Simulation summary

DFT (r2SCAN) run on Re2OsC (P-6m2) finished: density = 19.61 g/cm³, cohesive energy = 7.75 eV/atom, states at Fermi level = 0.38 per eV per atom
r²SCAN+rVV10 run on GaAlSe3 (Pnma) finished: density = 4.64 g/cm³, energy above competing phases = 4 meV/atom, cohesive energy = 3.82 eV/atom
r²SCAN+rVV10 run on BeGaAsTe (Pna21) finished: density = 5.21 g/cm³, energy above competing phases = 48 meV/atom, cohesive energy = 3.52 eV/atom
DFT (r2SCAN) run on Sc7Ni2Ga (Pmmn) finished: density = 4.18 g/cm³, energy above competing phases = 12 meV/atom, cohesive energy = 4.41 eV/atom, states at Fermi level = 0.73 per eV per atom
DFT (r2SCAN) run on Mg10Ti4TaCO9N5 (P3m1) finished: density = 4.89 g/cm³, energy above competing phases = 25 meV/atom, cohesive energy = 5.78 eV/atom, states at Fermi level = 0.14 per eV per atom
DFT (r2SCAN) run on Cs4PbSnGe2 (I-4) finished: density = 4.75 g/cm³, energy above competing phases = 20 meV/atom, cohesive energy = 2.41 eV/atom
DFT (r2SCAN) run on Ca5Sn2Ge2Te3 (P4/mmm) finished: density = 4.60 g/cm³, energy above competing phases = 139 meV/atom, cohesive energy = 3.73 eV/atom, states at Fermi level = 0.31 per eV per atom
DFT (r2SCAN) run on Na2Cr3Hf4Si3O24 (C2) finished: density = 4.13 g/cm³, cohesive energy = 6.11 eV/atom